First-principles data

Au3BaBi3 [P63/m, hexagonal]; r2SCAN+rVV10, with independent particles; extinction coefficient k of the film at 248 nm 1.98; film n at 248 nm 1.53
NiAs-type PtBi [P63/mmc]; r2SCAN, with independent particles; extinction coefficient k of the film at 248 nm 2.20; film n at 248 nm 1.61
Sc3FeAl3Ge2 [P-62m]; r2SCAN, with independent particles; extinction coefficient k of the film at 248 nm 2.47; film n at 248 nm 2.09
AlNi3O6 [R3, rhombohedral]; r2SCAN, with independent particles; extinction coefficient k of the film at 248 nm 1.41; film n at 248 nm 1.50
Cu2In2MgS5 [Cm, monoclinic]; r2SCAN with the gap of HSE06, with independent particles; extinction coefficient k of the film at 248 nm 0.78; film n at 248 nm 2.77
Zn3Ni4Sb2O12 [C2/c]; r2SCAN+U with the gap of HSE06, with independent particles; extinction coefficient k of the film at 248 nm 0.28; film n at 248 nm 2.25
DyFeO3 (dysprosium orthoferrite) [Pnma, orthorhombic]; r2SCAN+U with the gap of HSE06, with independent particles; extinction coefficient k of the film at 248 nm 0.92; film n at 248 nm 2.95
Cu2Sc3Zr [Fd-3m, cubic]; r2SCAN+rVV10, with independent particles; extinction coefficient k of the film at 248 nm 2.17; film n at 248 nm 1.68